Task: estimate the r2SCAN result for the neutral Te_{i} defect in MgMnO6Te (space group P312) (27-atom supercell, referenced to the pure elements) (remark: not the ground state).
Answer: formation energy 5.96 eV

Task: estimate the PBEsol result for the neutral Zr_{Mo} defect in C4MoWZr2 (space group P2/m) (32-atom supercell, referenced to the pure elements).
Answer: formation energy -1.54 eV

Task: estimate the r2SCAN result for the neutral Ag_{Au} defect in AgAuHf (space group P4/nmm) (24-atom supercell, referenced to the pure elements).
Answer: formation energy 0.84 eV

Q: What does r2SCAN give for the neutral V_{Se} defect in Hg3S2Se (space group Cm) (36-atom supercell, referenced to the pure elements)?
A: The formation energy is 1.53 eV.

Task: estimate the MACE-MPA-0 (machine-learned potential) result for a neutral Na vacancy in Na2LiRhH6 (space group Fm-3m) (40-atom cell, from the pure elements).
Answer: formation energy 1.88 eV

Task: estimate the rSCAN result for the neutral O_{i} defect in MgPbSe6Sn4 (space group P2/m) (24-atom supercell, referenced to the pure elements) (remark: doubtful: it includes the strain energy of another functional's geometry).
Answer: formation energy -1.08 eV

Q: What does PBEsol give for the neutral V_{Au} defect (next to 3 Au, 3 Ge and 8 Sc) in Au3GeSc4 (space group R-3m) (32-atom supercell, referenced to the pure elements)?
A: The formation energy is 1.66 eV.

Task: estimate the OFR2 result for a neutral Hf-on-Zr antisite in HfZrCTe (space group P-3m1) (32-atom cell, from the pure elements) (remark: doubtful: it includes the strain energy of another functional's geometry).
Answer: formation energy 0.21 eV

Q: What does rVV10 give for neutral vanadium on the W site (next to 4 S and 2 Se) in S7SeVW3 (space group Pm) (24-atom supercell, referenced to the pure elements)?
A: The formation energy is -0.16 eV.

Q: What does r2SCAN give for the neutral Ga_{P} defect (site 3 of 3) in Ga6P5Sb (space group Cm) (36-atom supercell, referenced to the pure elements)?
A: The formation energy is 1.73 eV.

Task: estimate the vdW-DF-C09 result for the neutral Au_{i} defect in Au2Sn2Zn3 (space group P6_3/mmc) (42-atom supercell, referenced to the pure elements) (remark: doubtful: it includes the strain energy of another functional's geometry).
Answer: formation energy 0.24 eV

Task: estimate the r2SCAN result for a neutral Cl-on-P antisite in Ba2TlPCl2 (space group P-6m2) (24-atom cell, from the pure elements).
Answer: formation energy -3.16 eV

Q: What does HSE06 give for the neutral V_{Sb} defect in GeInSbTe4 (space group R3m) (28-atom supercell, referenced to the pure elements) (remark: doubtful: it includes the strain energy of another functional's geometry)?
A: The formation energy is 1.57 eV.

Q: What does r2SCAN give for the neutral V_{Br} defect in a sheet of Br2PtSe2 (20-atom supercell, referenced to the pure elements)?
A: The formation energy is 1.40 eV.

Q: What does SevenNet-l3i5 (machine-learned potential) give for the neutral V_{Li} defect in LiO6RuSr2 (space group Fm-3m) (40-atom supercell, referenced to the pure elements)?
A: The formation energy is 4.54 eV.

Q: What does MACE-MPA-0 (machine-learned potential) give for the neutral V_{Hf} defect in HfIr2Mn (space group Fm-3m) (32-atom supercell, referenced to the pure elements)?
A: The formation energy is 4.13 eV.

Task: estimate the rev-vdW-DF2 result for the neutral V_{In} defect (site 2 of 2) in AlAs2In3Sb2 (space group Fmm2) (32-atom supercell, referenced to the pure elements) (remark: doubtful: it includes the strain energy of another functional's geometry).
Answer: formation energy 2.15 eV

Task: estimate the MS-B86bl result for the neutral Te_{Sn} defect (site 2 of 2) in PtS3SnTe (space group Cm) (24-atom supercell, referenced to the pure elements) (remark: doubtful: it includes the strain energy of another functional's geometry).
Answer: formation energy 1.62 eV

Q: What does WC give for a neutral Te vacancy (site 2 of 2) in Ge4SeTe3 (space group Pm) (32-atom cell, from the pure elements) (remark: doubtful: it includes the strain energy of another functional's geometry)?
A: The formation energy is 2.74 eV.

Q: What does optB86b-vdW give for the neutral V_{Al} defect in C15 Al2Yb (supercell of 24 atoms, under ytterbium-rich conditions) (remark: doubtful: it includes the strain energy of another functional's geometry)?
A: The formation energy is 0.94 eV.

Q: What does r2SCAN give for the neutral Ni_{Cu} defect in Cu2Ni7 (space group P-31m) (supercell of 27 atoms, under nickel-rich conditions)?
A: The formation energy is 0.06 eV.

Task: estimate the rev-vdW-DF2 result for a neutral Cu interstitial in Ba3In2O5Se (space group P4/mmm) (33-atom cell, from the pure elements) (remark: doubtful: it includes the strain energy of another functional's geometry).
Answer: formation energy 2.52 eV

Q: What does LDA give for a neutral Zr-on-Pd antisite in Zr2PdS4 (space group I41/amd) (28-atom cell, from the pure elements) (remark: doubtful: it includes the strain energy of another functional's geometry)?
A: The formation energy is -1.04 eV.

Task: estimate the MS0 result for the neutral V_{S} defect (site 4 of 4) in Mo2NbReS8 (space group Imm2) (24-atom supercell, referenced to the pure elements) (remark: doubtful: it includes the strain energy of another functional's geometry).
Answer: formation energy 2.75 eV